the gas-phase reaction AuCl(NMe3) → AuCl + NMe3 | ωB97M(2)//PBE0-D3(BJ) (remark: this method missed its lab check) | BDE at 298 K 214.7 kJ mol⁻¹
gas-phase reaction Ti(C5Me5)Cl3 → Ti(C5Me5)Cl2 + Cl | PBE0-D3(BJ) | BDE at 298 K 363.5 kJ mol⁻¹ | entropy of reaction at 298 K and 1 bar 149 J/(mol K)
the gas-phase reaction BCl2(OiPr) → BCl2 + OiPr | PBE0-D3(BJ) (remark: not checked against measurements) | BDE at 298 K 552.1 kJ mol⁻¹ | entropy of reaction at 298 K and 1 bar 183 J/(mol K)
gas-phase reaction Ga(SH)3 → Ga(SH)2 + SH | ωB97M-V//PBE0-D3(BJ) (remark: not checked against measurements) | BDE at 298 K 337.1 kJ mol⁻¹ | Gibbs free energy of reaction at 298 K and 1 bar 290 kJ mol⁻¹ | Gibbs free energy of reaction at 500 K and 1 bar 258 kJ mol⁻¹ | Gibbs free energy of reaction at 700 K and 1 bar 226 kJ mol⁻¹